Computed values

Within r2SCAN+rVV10, BaYAgSe3 (space group Cmcm) (at a temperature of 300 K) is found to have a frequency below which phonons contribute 50% of κL in 100 nm grains of 46 cm⁻¹ and a frequency below which phonons contribute 90% of κL in 100 nm grains of 116 cm⁻¹.
Within r²SCAN, MgZrNi2Sb2 (space group I-42d) is found to have an rms vibrational amplitude of antimony in the c direction at 298 K of 0.066 Å and a √⟨u_⊥c²⟩ of Sb at 298 K of 0.066 Å.